Computed values

[GGA-PBEsol] intermetallic Zr2Nb2Rh [I4/mmm]: ΔHf = -0.35 eV/atom